Formula & System & Method & Remark & ¹¹⁵In C_Q [MHz] \\
\hline
InGaZnO4 quenched into the amorphous state at 270 K ps⁻¹ & In atom (bonded to 6 O at 2.07 to 2.42 Å), quenched, defect-free, sample ID 7 & HSE06 on r²SCAN geometries & such values missed their lab check, which had only other elements; a learned potential made the glass & -274 \\